Simulation summary

Cd3MgSSe3 in R3m (+2% biaxial strain in the (0001) plane, other dimensions held) was studied in DFT (PBEsol), where its strain energy per atom equals 7.753 meV/atom and its average of the two in-plane principal stresses (tension taken as positive) equals 2.230 GPa.

Within DFT (r2SCAN), GaMg2PN4 in Pmn21 (-1.6% biaxial strain in the (001) plane) is found to have a strain energy per atom of 6.717 meV/atom and an average of the two in-plane principal stresses (tension taken as positive) of -6.293 GPa.